## hexagonal ReIn (space group P6/mmm, #191), fixed MnIn cell
r2SCAN results
remark: without LO-TO splitting
highest optical phonon frequency at Γ: 213 1/cm

## hexagonal CaYPd4Mg2 (space group P-6m2, #187)
MACE-MPA-0 (machine-learned potential) results
remark: without LO-TO splitting
highest optical phonon frequency at Γ: 245 1/cm

## tetragonal CsNaOsO4 (space group I-4, #82), (100)-plane biaxial strain: -1.5%, cell clamped out of plane
r2SCAN results
remark: without LO-TO splitting
highest optical phonon frequency at Γ: 901 1/cm

## L12 Pt3Pd
BEEF-vdW results
remark: without LO-TO splitting
highest optical phonon frequency at Γ: 190 1/cm

## MgO2 (space group Pa-3)
r2SCAN results
remark: without LO-TO splitting
highest optical phonon frequency at Γ: 910 1/cm

## Ca2Cu4Te3Se (space group Cm), at 3 GPa
HSE06 results
remark: without LO-TO splitting
highest optical phonon frequency at Γ: 220 1/cm

## rhombohedral In3Al2P5 (space group R3m, #160)
HSE06 results
remark: without LO-TO splitting
highest optical phonon frequency at Γ: 452 1/cm

## monoclinic K2Li3I5 (space group C2/m, #12)
LDA results
remark: without LO-TO splitting
highest optical phonon frequency at Γ: 347 1/cm

## tetragonal Co2Ni2GeSi (space group P4mm, #99), fixed Pd2Ni2GeSi cell
PBEsol results
remark: without LO-TO splitting
highest optical phonon frequency at Γ: 367 1/cm

## Si2CGe (space group Fmm2)
PBEsol results
remark: without LO-TO splitting
highest optical phonon frequency at Γ: 683 1/cm

## rhombohedral CuSnSbTe (space group R3m, #160)
HSE06 results
remark: without LO-TO splitting
highest optical phonon frequency at Γ: 208 1/cm

## rhombohedral magnesium iodide (space group R-3m, #166)
r²SCAN+D3(BJ) results
remark: without LO-TO splitting
highest optical phonon frequency at Γ: 265 1/cm

## hexagonal W4NiGaC2 (space group P-6m2, #187)
MACE-MPA-0 (machine-learned potential) results
remark: without LO-TO splitting
highest optical phonon frequency at Γ: 433 1/cm

## rhombohedral Na3LuBr6 (space group R3, #146)
r2SCAN results
remark: without LO-TO splitting
highest optical phonon frequency at Γ: 173 1/cm

## triclinic Nb2O2IBr3 (space group P1, #1), +1% uniaxial deformation along [010]
r²SCAN+D3(BJ) results
remark: without LO-TO splitting
highest optical phonon frequency at Γ: 495 1/cm

## trigonal CdZn5Te6 (space group P3m1, #156)
PBEsol results
remark: without LO-TO splitting
highest optical phonon frequency at Γ: 199 1/cm

## hexagonal TiBiSe2 (space group P-6m2, #187)
r2SCAN results
remark: without LO-TO splitting
highest optical phonon frequency at Γ: 328 1/cm

## Cd2ZnO3 (space group Cc)
PBEsol results
remark: without LO-TO splitting
highest optical phonon frequency at Γ: 504 1/cm

## K2NiF4-type dicalcium silicate, biaxially strained by -1% in the (100) plane
r²SCAN+D4 results
remark: without LO-TO splitting
highest optical phonon frequency at Γ: 791 1/cm

## tetragonal CaIrSn (space group P4/nmm, #129), biaxially strained by -1.5% in the (001) plane
PBEsol results
remark: without LO-TO splitting
highest optical phonon frequency at Γ: 217 1/cm

## Y5Ge2O12 (space group C2/m)
MACE-MPA-0 (machine-learned potential) results
remark: without LO-TO splitting
highest optical phonon frequency at Γ: 630 1/cm

## CuNbO3 (space group C2/m), +1% biaxial strain in the (001) plane
HSE06 results
remark: without LO-TO splitting
highest optical phonon frequency at Γ: 929 1/cm

## L21 GdPd2In, biaxially strained by -1% in the (001) plane
r2SCAN results
remark: without LO-TO splitting
highest optical phonon frequency at Γ: 141 1/cm

## trigonal LaHgO6I (space group P312, #149)
MACE-MPA-0 (machine-learned potential) results
remark: without LO-TO splitting
highest optical phonon frequency at Γ: 647 1/cm

## trigonal LaY2LuO6 (space group P3m1, #156), biaxially strained by -1% in the (0001) plane
r2SCAN results
remark: without LO-TO splitting
highest optical phonon frequency at Γ: 552 1/cm

## TiNbMo6 (space group P4/mmm)
PET-OMat-S (machine-learned potential) results
remark: without LO-TO splitting
highest optical phonon frequency at Γ: 284 1/cm

## monoclinic Ge2S3Te (space group Pm, #6)
rVV10 results
remark: without LO-TO splitting
highest optical phonon frequency at Γ: 332 1/cm

## rhombohedral Ba2Mg3Al (space group R-3m, #166)
PBEsol results
remark: without LO-TO splitting
highest optical phonon frequency at Γ: 236 1/cm

## tetragonal K2CdCl2Br2 (space group I4/mmm, #139)
WC results
remark: without LO-TO splitting
highest optical phonon frequency at Γ: 253 1/cm

## orthorhombic BaAgZn2Ga (space group Imm2, #44), P = 2 GPa
PET-OMAD-S (machine-learned potential) results
remark: without LO-TO splitting
highest optical phonon frequency at Γ: 187 1/cm

## monoclinic barium metavanadate (space group C2/m, #12)
HSE06 results
remark: without LO-TO splitting
highest optical phonon frequency at Γ: 1038 1/cm

## orthorhombic sodium metaborate (space group Cmc21, #36), -1.5% uniaxial deformation along [010]
r2SCAN results
remark: without LO-TO splitting
highest optical phonon frequency at Γ: 1468 1/cm